Simulation summary

- Al on Si's site near the interface of pseudomorphic Si0.75Ge0.25 on Si(001), 2.1 Å into the Si0.75Ge0.25 from interface 1, at a site bonded to 4 Si, Fermi level at the VBM of Si0.75Ge0.25, against fcc Al and Si: HSE06 hybrid DFT (remark: one site in one model; a hybrid's energy for a metal is a doubtful reference; not checked against measurements) formation energy (charge -1) 1.06 eV
- boron nitride [No. 216], point defect Mg$_\text{B}$, charge +1, spin 1, about C3v symmetry, nucleus: N with 3 B at 1.51 to 1.53 Å and 1 Mg at 1.85 Å, with the most spin, mean of 3 alike: HSE06 hybrid DFT (remark: probably depends on the cell's size) isotropic ¹⁴N hyperfine coupling a 6.19 MHz, axial ¹⁴N hyperfine coupling b (A∥ = a + 2b) 8.42 MHz, quadrupole coupling eQVzz/h of ¹⁴N -0.53 MHz, field-gradient asymmetry η 0.23, net spin on the atom (in its Voronoi cell) 0.298 electrons, net s spin on the atom (in its PAW sphere) 0.009 electrons
- near-interface O vacancy in a-SiO$_{2}$/β-Ga$_{2}$O$_{3}$(-201), 2-coordinated site (all Si) in amorphous SiO$_{2}$, 3.1 Å away from interface 2: TASK (remark: one site in one model; a metastable level in HSE06; not converged with the cell's size; the same calculation in HSE06 missed its lab check) transition level above valence band of β-Ga2O3 (+1/0) 1.88 eV
- reconstructed β-Si$_{3}$N$_{4}$(0001) surface, free of adsorbates, one impact of a neutral 25 eV Ar atom, θ$_{i}$ = 0°, aim point 0.1 Å off the centre of the largest gap between the top atoms, impact parameters 0.24 Å to N (1.7 Å below the top) and 1.54 Å to Si (1.9 Å below the top), T = 0 K, at the instant of maximum force on the projectile: PBEsol on r2SCAN geometries (remark: not checked against measurements; one trajectory, not a mean) potential energy (relative to the slab at rest and the projectile far away) 9.47 eV
- zinc-blende GaAs [F-43m], Si on Ga's site next to a vacancy of As, charge +1, spin 1/2, about Cs symmetry, nucleus: Ga with 4 As at 2.44 to 2.49 Å, 4.04 Å from the atom with the most spin: DD-PBE0 on HSE06 geometries (remark: this charge is never the stable one; the isotropic part lacks core polarization) isotropic ⁶⁹Ga hyperfine coupling a 66.3 MHz, axial ⁶⁹Ga hyperfine coupling b (A∥ = a + 2b) 7.53 MHz
- perovskite-type CaTiO$_{3}$ in which 1 Ca are replaced by La and 1 Ca by K, per 8 formula units, lowest arrangement found, stress-free, space group R3, pseudocubic axes a ≤ b ≤ c: r2SCAN+rVV10 (remark: not checked against measurements; the perovskite cell's tilts and polarity may come from its cation order; includes local shifts around the defects) mean polar displacement of Ti along a 0.077 Å, mean polar displacement of Ti along b 0.077 Å, mean polar displacement of Ti along c 0.077 Å
- alpha-aluminum oxide [No. 167], C$_\text{Al}$-Ge$_\text{Al}$ pair, charge 0, atom: Ge with 6 O at 1.86 to 1.94 Å, part of the defect: HSE06 ΔSCF on r2SCAN geometries (remark: such values missed their lab check) core-level Ge 2p binding-energy shift (relative to Ge on Al's site at charge +1) -1.05 eV
- cubic zinc telluride, point defect C$_\text{Te}$, q = -2, defect density 1×10²⁰ cm⁻³, without phonon-carrier scattering: HSE06 (partly with r2SCAN force constants) + T-matrix and Boltzmann transport (remark: the same calculation in r2SCAN missed its lab check on dopants that give free carriers; the defect's scattering is probably a little low) reduction of the lattice thermal conductivity at 300 K 35 %, added thermal resistivity at 300 K 30 m K/kW
- a-Al$_{2}$O$_{3}$-coated a-InGaZn$_{4}$O$_{7}$, Al atom (bonded to 3 O at 1.76 to 1.78 Å and 1 N at 1.89 Å; bonded to the added N; 5.2 Å into the amorphous Al2O3 from the interface) at an O vacancy with added N (charge +1; 5.3 Å into the amorphous Al2O3 from the interface) in a stack: PBEsol ΔSCF on HSE06 geometries (remark: atoms' shifts narrowly missed their lab check; one small model of the interface; the frozen core made Al's shifts 12% off in test molecules) core-level Al 2p binding-energy shift (relative to the mean line inside the amorphous Al2O3 without the defect) 0.30 eV, initial-state part of the Al 2p shift (relative to the mean line inside the amorphous Al2O3 without the defect) 0.37 eV, final-state (screening) part of the Al 2p shift (relative to the mean line inside the amorphous Al2O3 without the defect) -0.07 eV
- Σ3 (111)[1-10] symmetric tilt grain boundary in CsCl-type RhAl, tensile test normal to the boundary, 0 K, zero in-plane strain, 28-site bicrystal, min. width 4.2 Å, GB separation 12 Å: GGA-PBEsol (remark: not checked against measurements) change in the ideal tensile strength from the perfect crystal's (that being pulled the same way in its smallest cell) -30.1 %
- a-In-Ga-O (cation ratio In:Ga = 1:1), In atom (with a share of the trapped electrons; neighbours O at 2.08, 2.10, 2.12 and 2.19 Å; nearest metal In at 3.00 Å; 1.97 Å from the defect) at an O vacancy (charge 0; the missing O was bonded to 3 In and 1 Ga; nearest metals In at 1.6 Å, In at 2.0 Å, Ga at 2.4 Å, In at 2.4 Å and In at 3.7 Å): r2SCAN meta-GGA (remark: a learned potential made the glass) gain of s electrons in the atom's sphere (relative to the same atom without the defect) 0.04
- clean Ir(111) surface, surface Ir atom (bonded to 9 Ir, and to C of the adsorbate; 0.2 Å above the adsorbate-free surface's top heavy atom; one of 2 alike) beside reacted GaEt3 (split into C2H5Ga (on Ir) and 2 × C2H5 (on Ir)), adsorbed at an areal density of 0.98/nm²: r2SCAN+rVV10 (remark: other products may be lower) shortest bond length Ir-Ir 2.70 Å, longest bond length Ir-Ir 2.79 Å, bond length Ir-C (to the adsorbate) 2.13 Å